Simulation summary

* diffusion of the pair of substitutional Si and a vacancy on Al sites along the Σ3 (111)[1-10] symmetric tilt grain boundary in CsCl-type RhAl: GGA-PBEsol (remark: not checked against measurements) segregation energy relative to the same defect in bulk RhAl (negative = favourable) -1.38 eV